First-principles data

formula; symmetry; case; functional; conduction-band effective mass [m₀]
GeCSi2O8; C2, No. 5; -; PW91; 0.69
W3MoSe8; P-6m2; at 2 GPa; GFN1-xTB (tight binding); 0.74